With DFT (r2SCAN), we obtain for La₂Ag₄Al₅ (Fmmm, orthorhombic) a hyperbolic bandwidth of 0.00 eV and an average imaginary part of the interband relative permittivity (800–2500 nm) of 37. Calculations on K2La2O(BO3)2 (P21/c) with DFT (r2SCAN) yield a first-order pressure coefficient of the electronic gap of 55.1 meV/GPa, a calculated hydrostatic deformation potential of the gap (dE_g/dlnV) of -4.43 eV, a calculated dE_g^dir/d ln V of -4.69 eV and a bulk modulus under hydrostatic loading of 80.4 GPa.